- 1T-vanadium diselenide [P3̄m1], +2% uniaxial strain along [0001]: r2SCAN+rVV10 density of states within about 0.2 eV of the Fermi energy 0.517 states/eV per atom, Fermi velocity averaged over the Fermi surface 1.787 10⁵ m/s, spin polarization P close to the Fermi level 83.82 %, maximum site-projected spin moment 1.320 μ_B
- YPdZn4 [R3m]: SevenNet-l3i5 (machine-learned potential) lowest optical-branch frequency at the BZ center (negative for an imaginary mode) 68.50 cm⁻¹